Simulation summary

Compound & Case & Theory & Remark & Result \\
\hline
clean molybdenum (110) surface & reaction Hf(NMe2)4 → C8H23HfN4* + H* (by C-H scission; Hf(NMe2)4 = tetrakis(dimethylamido)hafnium) at a full inhibitor layer of bis(dimethylamino)dimethylsilane (bound by SiMe2(NMe2)2 → SiC6H17N2* + ½ H2; 2.0 per nm²), 1.54 nm² cell, gas at 10 Pa & transition-state theory on rev-vdW-DF2//r²SCAN+rVV10 & not checked against measurements; a product has no bond to the surface, and might desorb; an unconfirmed saddle; the inhibitors move aside, over an unknown barrier; with estimated vibrations & lg(k$_{rev}$/s⁻¹), T = 250 °C 5.7 \\
a-HfO$_2$ with an OH site density of 6.7 sites/nm² & reaction [C2H5O]* + MoO2Cl2 → Cl* + [C2H5O]MoO2Cl at a full inhibitor layer of ethanol (bound by EtOH + OH* → C2H5O* + H2O; 5.9 per nm²), 1.19 nm² cell, gas at 10 Pa & transition-state theory on r²SCAN+rVV10 & not checked against measurements; from a constrained structure, not a true saddle; in the adsorbed product the ligand only bridges to the surface; one patch of a glass that a learned potential made; the constraint may raise the top; with estimated vibrations & lg(k$_{rev}$/s⁻¹), T = 400 °C 12.5 \\